At the PET-OMat-S (machine-learned potential) level, orthorhombic RuPdGe$_2$ (Pmn2$_1$) ((100) biaxial strain, ε$_∥$ = +1.5%, ε$_⊥$ = 0) shows an energy relative to the unstrained cell of 7.898 meV/atom and a mean in-plane stress, positive in tension of 5.159 GPa.

According to GGA-PBEsol, vacancy-ordered double perovskite Cs$_2$SnCl$_6$ (biaxially strained by -1.5% in the (001) plane) has an energy relative to the unstrained cell of 0.891 meV/atom and a mean in-plane stress, positive in tension of -0.302 GPa.